Computed values

1. α-cristobalite SiO2(101) with 4.9 single silanols per nm², band of the scissor of NH2 bonded to Hf (one mode per cell) at the reacting site after the step O-HfBr3* + NH3 → O-HfBr2(NH2)* + HBr (earlier: HfBr4 binds at O-H and loses Br as HBr), 1.6 nm² cell: rev-vdW-DF2 (remark: not checked against measurements; the product may have lower forms) IIR per cell (E ⊥ surface) 7.0 km/mol